First-principles data

1. STeTl (P1, #1): r²SCAN computed Eg^dir 1.143 eV
2. As2Se3 (P-3m1), at 4 GPa: HSE06+D3 computed Eg^dir 0.657 eV; vs experimental value: As2Se3 (phase not stated) at ambient pressure: smallest direct gap 2.2 eV (single crystal, optical absorption and photoconduction)
3. tetragonal LaVO4 (I41/amd), +2% uniaxial strain along [001]: SCAN0 computed Eg^dir 5.559 eV
4. RbKAuAs (Ama2): DD-RSH-CAM computed Eg^dir 2.109 eV
5. hexagonal diamond silicon (P6_3/mmc, #194), ε_[0001] = -1%, uniaxial: HSE06 computed Eg^dir 1.617 eV; vs experimental value: unstrained Si (phase not stated): smallest direct gap 3.4 eV (4.2 K, at the Γ point)
6. In3BP3Sb (Amm2): HSEsol+SOC computed Eg^dir 0.808 eV
7. CuH2K (C2/m, #12), ε_[001] = +3%, uniaxial: HSE06 computed Eg^dir 2.557 eV
8. BaLuO6Br (P312): LDA computed Eg^dir 0.993 eV
9. F6PdSr (R-3, #148): GW (G₀W₀@HSE06) computed Eg^dir 7.030 eV
10. hexagonal gallium(III) sulfide: evGW@r2SCAN computed Eg^dir 3.763 eV; vs experimental value: Ga2S3 (Cc): band gap 3.4 eV
11. Ag4Ba3Se6Sr (Cm, #8), -0.5% isotropic strain within the (100) plane: B3PW91 computed Eg^dir 2.324 eV
12. rhombohedral PZO (R3m, #160): r²SCAN computed Eg^dir 3.578 eV
13. AlGaIn3N5 (R3m, #160): LDA computed Eg^dir 0.294 eV
14. BiInMg (F-43m, #216): HSE06 (remark: doubtful: the gap is so narrow that the bands may be crossed or inverted) computed Eg^dir 0.020 eV
15. F6PbPd (R-3m, #166): GW (G₀W₀@r2SCAN) computed Eg^dir 4.574 eV
16. AlCl6Sc (C2, #5), lattice parameters set to YAlCl6 values: HSE06+D3 computed Eg^dir 5.130 eV